orthorhombic Y2InSn3 [Cmmm, no. 65] by the Boltzmann equation for a metal (on r²SCAN's electron-phonon coupling, with PBEsol's spin-orbit correction) -> electron MFP at 300 K (r²SCAN, incl. SOC correction if any) 7.1 nm, r2SCAN electron-phonon resistivity at 300 K, SOC-corrected where applicable 24.85 μΩ·cm, r2SCAN resistivity of a square wire of width 8 nm at 300 K, including any spin-orbit correction 37.2 μΩ·cm, Drude momentum relaxation time of electrons at 300 K in r2SCAN, with any spin-orbit coupling correction included 8.0 fs, ratio of the largest to the smallest principal resistivity 1.28, phonon-limited resistivity along the most conductive direction at 300 K 21.31 μΩ·cm
CsCl-type PdIn by phonons alone in r²SCAN, at 300 K -> electron MFP at 300 K (r²SCAN, incl. SOC correction if any) 9.8 nm, r2SCAN electron-phonon resistivity at 300 K, SOC-corrected where applicable 10.34 μΩ·cm
B11 TiAu [P4/nmm, no. 129] by the Boltzmann equation for a metal (on r²SCAN's electron-phonon coupling, with PBEsol's spin-orbit correction) -> electron MFP at 300 K (r²SCAN, incl. SOC correction if any) 8.0 nm, r2SCAN electron-phonon resistivity at 300 K, SOC-corrected where applicable 18.34 μΩ·cm, r2SCAN resistivity of a square wire of width 8 nm at 300 K, including any spin-orbit correction 27.0 μΩ·cm, Drude momentum relaxation time of electrons at 300 K in r2SCAN, with any spin-orbit coupling correction included 16.9 fs, r2SCAN electrical resistivity anisotropy ratio (max/min, including any SOC correction) 2.90, ρph(300 K) along the best-conducting direction (r2SCAN, SOC-corrected where applicable) 14.34 μΩ·cm
B27-TiB by phonons alone in r²SCAN, at 300 K -> electron MFP at 300 K (r²SCAN, incl. SOC correction if any) 7.3 nm, r2SCAN electron-phonon resistivity at 300 K, SOC-corrected where applicable 15.77 μΩ·cm